{"compound": "the aqueous equilibrium [Ba(H2O)9]²⁺ + F⁻ ⇌ [BaF(H2O)7]⁺ + 2 H2O", "method": "r2SCAN-D4/SMD//B3LYP-D4 with 12 explicit outer waters", "remark": "the same calculation in ωB97M-V/SMD missed its lab check; the method's mean absolute error on like measurements is 2.9 log units", "log10 of the binding constant at 25 °C": 3.2}
{"compound": "polar orthorhombic (Pca21) HfO2 with Y on 12.5% of the cation sites and compensating vacancies on 3.12% of the O sites", "system": "film orientation (111), 0% biaxial strain, single quasi-random Hf28Y4O62 supercell, lowest unconstrained path located for switching 32 formula units", "method": "r2SCAN+rVV10", "remark": "not checked against measurements", "switching barrier [meV per formula unit]": 36.6}
{"compound": "CH4 at the mono-F-terminated Si(111) surface, one F per topmost Si", "system": "undissociated, 0.87 molecules/nm²", "method": "rev-vdW-DF2//r2SCAN+rVV10", "remark": "not checked against measurements; an idealized termination", "adsorption energy (negative if bound) [eV]": -0.08}
{"compound": "layered hexagonal phase of AlN containing zinc at 8.33% and titanium at 8.33% of the cation sites, constrained to stay flat", "system": "epitaxially strained to the (0001) plane of the wurtzite phase at -3% biaxial strain, single Al40Zn4Ti4N48 SQS", "method": "r2SCAN+rVV10", "remark": "not checked against measurements", "energy relative to the wurtzite film [meV per formula unit]": 598.1}
{"compound": "a 5-atom Sn cluster on bare GaAs(110)", "system": "lowest form found, unreacted with the surface", "method": "r2SCAN+rVV10", "remark": "this method missed its lab check; the flat form isn't level", "binding energy per atom against isolated adatoms (positive if bound) [eV]": 0.46, "energy to detach one atom as an isolated adatom [eV]": 0.75, "binding energy per atom against free atoms (positive if bound) [eV]": 3.12, "energy to split into adsorbed clusters of 3 and 2 atoms [eV]": 1.03}
{"compound": "layered hexagonal (held flat) Zn0.67Mg0.33O with Sc on 12.5% of the cation sites and compensating vacancies on 6.25% of the cation sites", "system": "stress-free, one quasi-random Zn23Mg16Sc6O48 cell", "method": "HSE06 on r2SCAN+rVV10 geometries", "remark": "this method missed its lab check", "calculated band gap (counting any defect levels) [eV]": 2.96}
{"compound": "monoclinic zirconium(IV) oxide", "space_group": "P21/c", "system": "complex of a Cl substitutional on O and an Y substitutional on Zr, charge +1, spin 1/2, on the O site with 3 Zr at a mean 2.09 Å, about C1 symmetry, nucleus: Zr with 6 O at 2.04 to 2.23 Å and 1 Cl at 2.57 Å, 4.92 Å from the atom with the most spin", "method": "r2SCAN on HSE06 geometries", "remark": "this charge is never the stable one; the isotropic part is numerically unsure by about 3 MHz; the isotropic part lacks core polarization; in a test radical the isotropic part was over 25% off the all-electron value", "isotropic ⁹¹Zr hyperfine coupling a [MHz]": -8.45}
{"compound": "[CeO(C2H5NO2)(H2O)5]²⁺ in aqueous solution", "system": "pentagonal bipyramidal, singlet, ligand bound by 1 carboxyl O, protonated at amine N; ligand, in any protonation state: glycinate", "method": "ωB97M-V/SMD//B3LYP-D4 with no outer waters", "HOMO energy [eV]": -10.708, "LUMO energy (may be a diffuse state) [eV]": -0.210, "continuum solvation energy [kJ/mol]": -1004.8, "dipole moment (about the center of mass) [D]": 22.28}
{"compound": "gas-phase GeCl(CH3)3···Al(CH3)3 adduct formed prior to ligand exchange to Ge(CH3)4 and Al(CH3)2Cl", "system": "singlet state", "method": "ωB97X-D3(BJ)", "Ge-Cl distance (bond that the reaction breaks) [Å]": 2.23, "Ge-Cl Mayer bond order (bond that the reaction breaks)": 0.78, "Al-C distance (bond that the reaction breaks) [Å]": 1.97, "Al-C Mayer bond order (bond that the reaction breaks)": 1.02, "Ge-C distance (bond that the reaction forms) [Å]": 3.91, "Ge-C Mayer bond order (bond that the reaction forms)": 0.00}
{"compound": "amorphous In-Ga-Zn-O (In:Ga:Zn = 4:1:1)", "system": "O atom (bonded to 3 In and 1 Zn; 2.86 Å from the defect) at an O vacancy with one H 3.5 Å away (charge -1; as H on metal; the missing O was bonded to 2 In and 1 Ga; the metals nearest to the vacant site are In at 1.7 Å, In at 1.8 Å, In at 2.1 Å, In at 3.0 Å and In at 3.6 Å)", "method": "LAK on r2SCAN geometries", "remark": "such values missed their lab check; a learned potential made the glass; it may ionize in a larger cell; metals trap two of the electrons, and in HSE06 such forms are almost never as stable as charge +1", "quadrupole coupling C_Q of ¹⁷O [MHz]": 2.84}
{"compound": "GaSb (space group F-43m) doped with 5.5×10²⁰ cm⁻³ Ge occupying 3.12% of the Sb sublattice", "system": "periodically arranged neutral impurities, cell dimensions from r2SCAN+rVV10 for the undoped crystal, no spin-orbit interaction", "method": "LAK on r2SCAN geometries", "remark": "not checked against measurements", "energy of the conduction valley at L relative to the band edge (undoped host) [eV]": 0.126, "change on doping in the energy of the conduction valley at L relative to the band edge [eV]": 0.014, "energy of the conduction valley at 0.81 of the way from Γ to X relative to the band edge (undoped host) [eV]": 0.455, "change on doping in the energy of the conduction valley at 0.81 of the way from Γ to X relative to the band edge [eV]": 0.023}
{"compound": "reaction Co(iPr-amd)2* → Co(iPr-amd)* + iPr-amd* on Co/Si-terminated CoSi(100) precovered with 20.5 Co per nm²", "system": "1.56 nm² cell, iPr-amd: N,N'-diisopropylacetamidinate", "method": "harmonic transition-state theory on optB88-vdW//rev-vdW-DF2", "remark": "the same calculation in rev-vdW-DF2 missed its lab check on clean surfaces' barriers; only an estimate, as no saddle converged; may be too fast, as any rise to the separated fragments isn't counted", "log10 of the forward rate constant in s⁻¹ (200 °C)": 1.6, "log10 of the forward rate constant in s⁻¹ (300 °C)": 3.5, "log10 of the forward rate constant in s⁻¹ (400 °C)": 4.9, "log10 of the reaction probability per collision from the gas (300 °C)": 0.0}
{"compound": "otherwise H-covered Ge(110)", "system": "band of the bend of GeH bonded to three Ge (6 modes per cell) at the reacting site after the step H2S(g) → SH* + H* (at two bonded surface atoms (bare Ge and bare Ge)), 1.4 nm² cell", "method": "r2SCAN+rVV10", "remark": "not checked against measurements; the product may have lower forms", "infrared intensity (per cell, field normal to the surface) [km/mol]": 3.4}
{"compound": "HfZrO4", "space_group": "Pc", "system": "Mg on Hf's site next to Ti on Hf's site, polar orthorhombic phase, Hf and Zr in alternate (001) planes, charge -1, spin 1/2, about C1 symmetry, nucleus: Ti with 7 O at 1.78 to 2.57 Å, part of the defect, 3.8 Å from the atom with the most spin", "method": "HSE06", "remark": "transition-metal guests' couplings missed their lab check; this charge is never the stable one", "principal ⁴⁷Ti hyperfine value (smallest in size) [MHz]": 0.04, "principal ⁴⁷Ti hyperfine value (middle in size) [MHz]": 0.18, "principal ⁴⁷Ti hyperfine value (largest in size) [MHz]": 0.32, "core-polarization part of the isotropic ⁴⁷Ti hyperfine coupling [MHz]": -0.04}
{"compound": "beta-gallium sesquioxide", "system": "complex of a Li substitutional on Ga and an O vacancy defect, charge +2, spin 1, on the Ga site with 4 O at a mean 1.84 Å and the O site with 3 Ga at a mean 1.91 Å, about Cs symmetry, nucleus: O with 3 Ga at 1.86 to 2.02 Å, 2.5 Å from the atom with the most spin, mean of 2 alike", "method": "HSE06", "principal ¹⁷O hyperfine value (smallest in size) [MHz]": -5.12, "principal ¹⁷O hyperfine value (middle in size) [MHz]": -5.24, "principal ¹⁷O hyperfine value (largest in size) [MHz]": -45.7, "core-polarization part of the isotropic ¹⁷O hyperfine coupling [MHz]": 11.5}
{"compound": "As vacancy near the interface of Al2O3 on cation-terminated In0.5Ga0.5As(001)", "system": "In0.5Ga0.5As side of interface 1 (upper cation-terminated (001) face, against Al2O3), 7.9 Å deep, coordinated by 2 Ga + 2 In", "method": "HSE06", "remark": "one site in one model", "net spin moment (charge state +1) [μB]": 0.00, "shortest distance across the vacancy, In-In (charge state +1) [Å]": 3.07}
{"compound": "gallium mononitride (GaN)", "system": "Au substitutional on Ga, charge 0, spin 1, about Cs symmetry, nucleus: Ga with 4 N at 1.94 to 1.95 Å, 3.23 Å from the atom with the most spin", "method": "DD-PBE0 on HSE06 geometries", "remark": "the ground state is unsure", "quadrupole coupling eQVzz/h of ⁶⁹Ga [MHz]": 6.67, "net spin on the atom (in its Voronoi cell) [electrons]": 0.002}
{"compound": "(10-10)-oriented β-Si3N4 with 4.5 NH2 and 4.5 NH surface species per nm²", "system": "band of the scissor of NH2 bonded to Si (2 modes per cell) at the reacting site before the step N-H* + SiMe3(NMe2) → N-SiMe3* + HNMe2, slab model with a cell area of 1.3 nm²", "method": "rev-vdW-DF2", "remark": "such values missed their lab check in r2SCAN+rVV10", "harmonic wavenumber (intensity-weighted mean) [cm-1]": 1542}
{"compound": "(2×1)-reconstructed Si(001) slab with the remaining surface sites capped by H atoms", "system": "reaction GeCl3* + H* → GeCl2* + HCl(g) (elimination from an adsorbed fragment; the group's Cl leaves with the other site's H) at neighbouring atoms of two dimers in one row (Ge-GeCl3 and Ge-H), computational cell spanning 2.36 nm^2", "method": "r2SCAN+rVV10", "zero-point correction to the activation barrier [eV]": -0.11}
{"compound": "single oxygen vacancy near the interface between (100)-oriented orthorhombic HfO2 and the amorphous SiO2 beneath it", "system": "1.9 Å into the amorphous SiO2 from interface 1, total charge 0, reaction: Si-Si + H2O → Si-OH + H-Si", "method": "r2SCAN", "remark": "one path at one site in one model; the bonds that change differ from those named; only H's modes are counted; not checked against measurements", "zero-point correction to the forward barrier (with hydrogen) [eV]": -0.141, "zero-point correction to the forward barrier (with deuterium) [eV]": -0.100, "zero-point correction to the reverse barrier (with hydrogen) [eV]": -0.075, "zero-point correction to the reverse barrier (with deuterium) [eV]": -0.053, "zero-point correction to the reaction energy (with hydrogen) [eV]": -0.066, "zero-point correction to the reaction energy (with deuterium) [eV]": -0.047}
{"compound": "gaseous YBr2(NH2)", "system": "name: amidodibromoyttrium", "method": "binary-encounter-Bethe (BEB) theory on G0W0 levels//ωB97X-D3(BJ)", "remark": "not checked against measurements", "total electron-impact ionization cross section at 100 eV [Å²]": 15.2, "total electron-impact ionization cross section at 200 eV [Å²]": 11.6, "total electron-impact ionization cross section at 500 eV [Å²]": 6.55, "total electron-impact ionization cross section at 1000 eV [Å²]": 3.92}
{"compound": "bilayer of H-MoSTe (Te-Mo-S from the bottom) on H-MoSTe (S-Mo-Te from the bottom) with its upper layer shifted 5/12 of the cell's long diagonal from AbA AbA stacking", "system": "sites lettered from the bottom, anions in capitals, AbA BcB is at 1/3", "method": "r2SCAN+rVV10", "remark": "not checked against measurements", "energy relative to AbA BcB stacking [meV per unit cell]": 7.07, "interlayer spacing between the facing atomic planes [Å]": 3.786, "electrostatic potential step (vacuum above minus below) [mV]": -12.0}
{"compound": "cubic yttrium sesquioxide", "system": "complex of a Ge substitutional on Y and an O vacancy defect, charge 0, spin 1/2, on the Y site with 6 O at a mean 2.28 Å, about C1 symmetry, nucleus: Y with 5 O at 2.16 to 2.35 Å, 3.68 Å from the atom with the most spin", "method": "r2SCAN on HSE06 geometries", "remark": "this charge is never the stable one", "net spin on the atom (in its Voronoi cell) [electrons]": 0.057}
{"compound": "HCOOH* dissociation to HCOO* and H* on the Ir(111) surface with 1.2 preadsorbed EtCp ligands per nm²", "system": "periodic surface cell of 1.61 square nanometres", "method": "harmonic transition-state theory on r2SCAN+rVV10//rev-vdW-DF2", "remark": "the same calculation in rev-vdW-DF2 missed its lab check on clean surfaces' barriers; any barrier to entering the layer is left out", "log10 of the reaction probability per collision from the gas (300 °C, if the layer doesn't block it)": 0.0}